formula; case; functional; remark; result
B–O bond scission by H3PO4(aq) in the BF2-OSi(OH)3 cluster model of borosilicate glass; 3 additional explicit waters, etchant concentration 1 mol/L, associative mechanism, alternative to the lowest-energy path located; PBE0-D3(BJ)/SMD//B3LYP-D4; "this method missed its lab check; rough, as a constrained structure stands in for a saddle"; ΔG‡(25 °C, largest rise from reactants or any earlier minimum) 73.4 kJ mol⁻¹
wet-etch step in which aqueous HF2⁻ cleaves the Si-Si bond of the Si(OSiH3)3-SiH3 cluster representing the silicon underlying the native oxide; plus 3 explicit H2O, etchant conc. 1 M, proceeding associatively; r²SCAN-D4/SMD//B3LYP-D4; "this method missed its lab check; B3LYP-D4 and ωB97M-V disagree, so the saddle may be misplaced"; "ΔG‡(25 °C, largest rise from reactants or any earlier minimum) 76.6 kJ mol⁻¹; log10 of the Eyring rate constant per bond (s⁻¹) at 25 °C and 1 M etchant -0.6"
cleavage of the Si–Si bond in the Si cluster model Si(SiH3)F2-SiH3 by aqueous F⁻; 3 additional explicit waters, etchant concentration 1 mol/L, associative mechanism, alternative to the lowest-energy path located; r²SCAN-D4/SMD//B3LYP-D4; "this method missed its lab check; rough, as a constrained structure stands in for a saddle"; ΔG‡(25 °C, largest rise from reactants or any earlier minimum) 59.2 kJ mol⁻¹
acid hydrolysis of the Si-O bond in Si(OH)3-OB(OH)2 (a borosilicate glass cluster model) with H3O⁺ in aqueous solution; plus 3 explicit H2O, etchant conc. 1 M, proceeding associatively; PBE0-D3(BJ)/SMD//B3LYP-D4; "this method missed its lab check; probably too high, as the hydronium must stay beside the bond"; "ΔG‡(25 °C, largest rise from reactants or any earlier minimum) 83.6 kJ mol⁻¹; log10 of the Eyring rate constant per bond (s⁻¹) at 25 °C and 1 M etchant -1.9"
Si-Si bond cleavage in SiH2(OH)-SiF3 (a cluster model of silicon) by HF2⁻ in aqueous solution; plus 3 explicit H2O, etchant conc. 1 M, proceeding associatively; DLPNO-CCSD(T)/CBS//B3LYP-D4 plus ωB97M-V/SMD solvation; this method missed its lab check; "ΔG‡(25 °C, largest rise from reactants or any earlier minimum) 33.6 kJ mol⁻¹; log10 of the Eyring rate constant per bond (s⁻¹) at 25 °C and 1 M etchant 6.9"
Si-Sn bond breaking by HF(aq) in SiGeSn modeled as a SiF3-SnH3 cluster; plus 3 explicit H2O, etchant conc. 1 M, proceeding associatively; LC-ωPBE-D3(BJ)/SMD//B3LYP-D4; this method missed its lab check; "ΔG‡(25 °C, largest rise from reactants or any earlier minimum) 81.8 kJ mol⁻¹; log10 of the Eyring rate constant per bond (s⁻¹) at 25 °C and 1 M etchant -1.5"
Si–H oxidation in SiH2(SiH3)–H (Si cluster model) by H2O2(aq); microsolvated by 3 additional waters, 1 mol/L etchant, concerted oxidation; r²SCAN-D4/SMD//B3LYP-D4; this method missed its lab check; "ΔG‡(25 °C, largest rise from reactants or any earlier minimum) 103.8 kJ mol⁻¹; log10 of the Eyring rate constant per bond (s⁻¹) at 25 °C and 1 M etchant -5.4"
rupture of the Si–N linkage of Si(OH)F2–NHSiH3 (a molecular model of silicon nitride) by HF and H3O⁺ acting together in water; associative reaction path, 1 M etchant as a preformed complex, 3 added explicit waters; PBE0-D3(BJ)/SMD//B3LYP-D4; "this method missed its lab check; ωB97M-V's Si-N barriers are far below those from measured etch rates"; "ΔG‡(25 °C, largest rise from reactants or any earlier minimum) 53.3 kJ mol⁻¹; log10 of the Eyring rate constant per bond (s⁻¹) at 25 °C and 1 M preassociated etchant 3.5"